Task: estimate the LAK result for Sn3Ge3S3Te2Se [Cm] (remark: doubtful: it includes the strain energy of another functional's geometry).
Answer: formation energy referenced to the R3m phases of SnGeSTe and SnGeSSe -0.544 meV per atom